First-principles data

formula, symmetry, system, theory, remark, result
(100)-oriented monoclinic Ca3Pd2Au7 surface, "C2/m, no. 12", 9.0 Å film, r2SCAN+SOC, -, density of states within about 0.2 eV of the Fermi level 0.334 states/eV per atom
(100)-oriented orthorhombic Ag3In surface, "Pmmn, no. 59", 4.7 Å film, GGA-PBEsol, -, calculated band gap 0.00 eV
cubic PtGaSi, "F-43m, no. 216", "V_Ga⁰, 48-atom cell, from the pure elements", r2SCAN+SOC, doubtful: it includes the strain energy of another functional's geometry, defect formation energy 1.51 eV
La2PdAs, Cmcm, -, HSE, -, density of states within about 0.2 eV of the Fermi level 0.556 states/eV per atom
(010)-oriented orthorhombic Pd4Te surface, "Fdd2, no. 43", 6.6 Å film, r²SCAN, doubtful: it includes the strain energy of another functional's geometry, surface energy 1.05 J/m2
trigonal InGeTe3, "P-31m, no. 162", -, r2SCAN+D3(BJ), -, mean electron mass 0.39 m_e
orthorhombic Ta2WMn, "Pmma, no. 51", -, GGA-PBEsol, -, bulk modulus 257 GPa
cubic Nb3Zn, "Pm-3n, no. 223", "Hg_Zn, 1 in 8", SOGGA, -, substitution energy 0.10 eV
Mg2B, P-3m1, -, r²SCAN, -, energy of formation -0.07 eV/atom
(110)-oriented triclinic Ti5Mo surface, "P-1, no. 2", 7.9 Å film, PET-MAD-S 1.6 (machine-learned potential), -, surface energy 2.47 J/m2
full-Heusler Co2FeAl, -, "Pb_Co, 1 in 16", r²SCAN, doubtful, net spin moment of the cell 44.01 μB
tetragonal NbW, "P4/nmm, no. 129", "V_Nb⁰, 32-atom cell", r²SCAN, -, density of states within about 0.4 eV of the Fermi level 0.706 states/eV per atom